Calculated properties

r2SCAN+rVV10 gives the reaction SiCl2(g) + H* → SiHCl2* (insertion in a surface bond) at a surface Ge atom next to Ge on H-covered Si(001)-2×1 (2.36 nm² cell) a length of the new Si-Ge bond in the product of 2.38 Å and a length of the new Si-H bond in the product of 1.48 Å.
r2SCAN+rVV10 predicts that the reaction SiH2I2(g) → SiH2I* + I* (dissociative adsorption) at the two atoms of one dimer (bare Ge and bare Ge) on otherwise hydrogen-terminated Ge(001) 2x1 surface (2.56 nm² cell) has a length of the new Si-Ge bond in the product of 2.37 Å and a length of the new I-Ge bond in the product of 2.56 Å.